{"compound": "hexagonal WMoSe2Te2", "space_group": "P-6m2", "method": "rev-vdW-DF2", "unit cell dimension a [angstrom]": 3.412, "cell length c [angstrom]": 13.62}